W_Mo in Mo(110)/a-Al<sub>2</sub>O<sub>3</sub>/Mo(110) (O excess of 6.2 nm⁻²), interface 1, electrode-side interfacial plane, coordination 6 Mo + 3 O, 8.9×10^13 cm^-2 by DFT (PBEsol) (remark: one site in one model) → qB(W), the net Bader charge 0.65 e
cubic lanthanum oxide, W_{i} by r2SCAN meta-GGA → Bader charge of the W atom in charge state 0 0.75 e